1. moganite (SiO2), bromine substitutional on oxygen (site 1 of 3), 1 in 24: r²SCAN+D3(BJ) net spin magnetic moment per cell 1 μ_B, largest local spin magnetic moment μ_spin 0.139 μ_B
2. VCsCl6 in F-43m, selenium substitutional on chlorine, 1 in 24: HLE17 net spin magnetic moment per cell 1 μ_B, largest local spin magnetic moment μ_spin 0.856 μ_B
3. Mg4CdZn3O8 in P3m1, Fe substituting for Zn (site 2 of 3), 1 in 12: DFT (r2SCAN) (remark: doubtful: the moment doesn't fit the electron count, so bands are partly filled on this k-mesh) net spin magnetic moment per cell 4.51 μ_B, largest local spin magnetic moment μ_spin 3.612 μ_B
4. Bi2MnMgS4Br2 in C2/m, phosphorus substitutional on sulfur (4-fold site), 1 in 12: DFT (r2SCAN) (remark: not the ground state) net spin magnetic moment per cell 14 μ_B, largest local spin magnetic moment μ_spin 4.464 μ_B
5. SrAs in Immm, neutral arsenic monovacancy, 32-atom cell: vdW-DF-C09 (remark: doubtful) net spin magnetic moment per cell 0.495 μ_B, largest local spin magnetic moment μ_spin 0.085 μ_B
6. ZrCu2S3, neutral copper-on-sulfur antisite (next to 3 Cu and 1 Zr) in a sheet, 36-atom cell: DFT (LDA) (remark: doubtful) net spin magnetic moment per cell 0.000 μ_B, largest local spin magnetic moment μ_spin 0.000 μ_B
7. antiperovskite Ba3SnO in Pm-3m, H substituting for O, 1 in 8: r²SCAN+rVV10 (remark: doubtful) net spin magnetic moment per cell 0.000 μ_B, largest local spin magnetic moment μ_spin 0.000 μ_B
8. 3C-GaP, selenium substitutional on gallium, 6.25% Se: DFT (r2SCAN) net spin magnetic moment per cell 1 μ_B, largest local spin magnetic moment μ_spin 0.311 μ_B
9. chalcopyrite MgSiP2, nickel substitutional on silicon, 1 in 16: DFT (r2SCAN) net spin magnetic moment per cell 2 μ_B, largest local spin magnetic moment μ_spin 0.831 μ_B
10. BaH4O2Br2 in C2/c, neutral H vacancy (site 2 of 2), 36-atom cell: r²SCAN+D3(BJ) net spin magnetic moment per cell 1 μ_B, largest local spin magnetic moment μ_spin 0.291 μ_B
11. TiS2I2, chlorine substitutional on sulfur (site 1 of 2) in a sheet, 1 in 12: DFT (r2SCAN) net spin magnetic moment per cell 1 μ_B, largest local spin magnetic moment μ_spin 0.347 μ_B
12. ilmenite SnZnO3, chromium substitutional on tin, 1 in 8: DFT (r2SCAN) net spin magnetic moment per cell 2 μ_B, largest local spin magnetic moment μ_spin 1.784 μ_B
13. Al3PAs2 in P63mc, Ge substituting for As (site 1 of 2), 1 in 16: r²SCAN+D3(BJ)-ATM (remark: doubtful: the moment doesn't fit the electron count, so bands are partly filled on this k-mesh) net spin magnetic moment per cell 0.556 μ_B, largest local spin magnetic moment μ_spin 0.126 μ_B
14. SnMg3SrN4 in Cm, neutral magnesium monovacancy (site 3 of 3), 27-atom cell: DFT (PBEsol) net spin magnetic moment per cell 2 μ_B, largest local spin magnetic moment μ_spin 0.410 μ_B
15. IrSr4O6 in R-3c, tin substitutional on iridium, 1 in 4: DFT (PBEsol) net spin magnetic moment per cell 3 μ_B, largest local spin magnetic moment μ_spin 0.533 μ_B
16. ReSi5N8 in P1, far pair: DFT (PBEsol) net spin magnetic moment per cell 2 μ_B, largest local spin magnetic moment μ_spin 0.466 μ_B
17. In4ZnMgO8 in R3m, cadmium substitutional on indium (4-fold site), 12.5% Cd: DFT (PBEsol) net spin magnetic moment per cell 0.993 μ_B, largest local spin magnetic moment μ_spin 0.126 μ_B
18. Ta2Ba4O9 in P63/m, rubidium substitutional on barium (site 3 of 3), 1 in 8: DFT (r2SCAN) net spin magnetic moment per cell 1 μ_B, largest local spin magnetic moment μ_spin 0.251 μ_B
19. Na3TaS4 in I-42m, Mg substituting for Na (site 1 of 2), 1 in 15: r²SCAN+D3(BJ)-ATM net spin magnetic moment per cell 0.999 μ_B, largest local spin magnetic moment μ_spin 0.131 μ_B
20. L10 AuCu in P4/mmm, Cr substituting for Au, 1 in 16: DFT (r2SCAN) (remark: doubtful) net spin magnetic moment per cell 4.315 μ_B
21. TaTe2H in R3m, neutral hydrogen monovacancy, 28-atom cell: r²SCAN+D3(BJ) net spin magnetic moment per cell 1 μ_B, largest local spin magnetic moment μ_spin 0.121 μ_B
22. Fr2AgInCl6 in Fm-3m, Zn substituting for In, 1 in 4: hybrid DFT (HSE06) (remark: doubtful) net spin magnetic moment per cell 0.250 μ_B, largest local spin magnetic moment μ_spin 0.027 μ_B
23. WTiK2N4 in I-4, neutral nitrogen monovacancy, 40-atom cell: TM net spin magnetic moment per cell 1 μ_B, largest local spin magnetic moment μ_spin 0.190 μ_B
24. BiCdS2Cl in C2/m, neutral bismuth monovacancy, 30-atom cell: DFT (PBEsol) (remark: doubtful: the moment doesn't fit the electron count, so bands are partly filled on this k-mesh) net spin magnetic moment per cell 2.714 μ_B, largest local spin magnetic moment μ_spin 0.679 μ_B
25. Sc2CrSbO8 in Cmmm, neutral Li interstitial, 24-atom cell: r²SCAN+rVV10 net spin magnetic moment per cell 3 μ_B, largest local spin magnetic moment μ_spin 1.423 μ_B
26. CuYSrSe3 in Cmcm, manganese substitutional on copper, 1 in 6: DFT (r2SCAN) (remark: doubtful: the moment doesn't fit the electron count, so bands are partly filled on this k-mesh) net spin magnetic moment per cell 4.222 μ_B, largest local spin magnetic moment μ_spin 3.954 μ_B
27. Al2PAs in Pca21, neutral phosphorus monovacancy, 32-atom cell: DFT (PBEsol) (remark: doubtful) net spin magnetic moment per cell 0.172 μ_B, largest local spin magnetic moment μ_spin 0.017 μ_B
28. GaMnLa3S7 in P63, neutral interstitial hydrogen, 24-atom cell: DFT (r2SCAN) (remark: not the ground state) net spin magnetic moment per cell 9 μ_B, largest local spin magnetic moment μ_spin 4.230 μ_B
29. AuKSe2 in P4/mbm, neutral gold monovacancy, 32-atom cell: DFT (r2SCAN) (remark: doubtful) net spin magnetic moment per cell 0.326 μ_B, largest local spin magnetic moment μ_spin 0.030 μ_B
30. cinnabar CdTe in P3121, tungsten substitutional on cadmium, 1 in 12: DFT (r2SCAN) (remark: doubtful: the moment doesn't fit the electron count, so bands are partly filled on this k-mesh) net spin magnetic moment per cell 2.111 μ_B, largest local spin magnetic moment μ_spin 1.664 μ_B
31. CsH4AlO2F4 in C2/c, neutral hydrogen monovacancy (site 2 of 2), 24-atom cell: DFT (PBEsol) net spin magnetic moment per cell 1 μ_B
32. AlH3 in Cmcm, neutral hydrogen monovacancy (site 2 of 4), 72-atom cell: DFT (PBEsol) net spin magnetic moment per cell 1 μ_B, largest local spin magnetic moment μ_spin 0.034 μ_B